* FeCoNi2B4 in Pm, Ni_B^{0} defect (site 3 of 4), 32 atoms/cell: LDA (remark: doubtful: the average over energy may be far from the value at the Fermi level itself, and can even change the other way) density of states within about 0.4 eV of the Fermi energy 0.480 states/eV per atom
* ZrSe2 in P2_1/c, N_Se defect (4-fold site), substitution level 1/16: r²SCAN+rVV10 (remark: doubtful: it includes the strain energy of another functional's geometry) ΔE_sub 1.55 eV
* ordered GaTe0.25Se0.75 in P3m1, H_i^{0} defect, supercell size: 32 atoms, reference: pure elements: PET-OMat-S+D3(BJ) (machine-learned potential) formation enthalpy 0.81 eV
* TiVC2 in P4/mmm, (110) surface, 12.6 Å slab: PBE (remark: doubtful: it includes the strain energy of another functional's geometry) surface formation energy 1.21 J m⁻²
* cubic K2SiF6, V_F^{0} defect, 36 atoms/cell: PBE+D3(BJ) total magnetization of the cell 1 μ_B, maximum local spin moment 0.093 μ_B
* WGeSi in I4mm: PBE (remark: without LO-TO splitting) highest Γ-point phonon frequency 360 cm-1
* NbSe2 in P63/mmc, sheet, 4 layers: LDA density of states within about 0.2 eV of the Fermi energy 0.862 states/eV per atom
* MgGeAsP in I2_12_12_1: PBE average electron effective mass 0.11 m₀